## VO2 (P42/mnm), on the lattice of SnO2
DFT (PBE) results
electronic DOS in a window of about ±0.2 eV centered on the Fermi energy: 1.086 states/eV per atom
spin polarization near the Fermi level: 100 %
elastic stiffness constant C11: 40.75 GPa
elastic stiffness constant C12: -61.89 GPa
elastic stiffness constant C13: 74.57 GPa
elastic stiffness constant C33: 148.3 GPa

## SrPbSn2O6 (Pmm2)
B3LYP results
calculated lowest direct bandgap: 3.678 eV